Computed values

We ran SevenNet-0 (machine-learned potential) on Y$_{2}$TaNbO$_{8}$ [P1, No. 1] and found that its bulk modulus is 151 GPa.
When Mn2CoAu [P4/mmm] is calculated with SevenNet-0 (machine-learned potential) (remark: not the ground state; doubtful: it relaxed to a cell whose proportions differ from the given one's by over 8%), the shear modulus (Hill average) is 44.32 GPa, the Young's modulus (Hill average) is 122.5 GPa, the elastic constant C11 is 216.1 GPa, the elastic constant C12 is 139.3 GPa, the elastic constant C13 is 157.3 GPa and the elastic constant C33 is 210.9 GPa.